Computed values

monoclinic hafnium oxide (P2_1/c), Sr_Hf-Ta_Hf, charge -2, spin 1/2, about C1 symmetry, nucleus: Hf with 7 O at 2.04 to 2.25 Å, 3.54 Å from the atom with the most spin by DD-PBE0 on HSE06 geometries -> N↑ − N↓ in the atom's Voronoi cell 0.003 electrons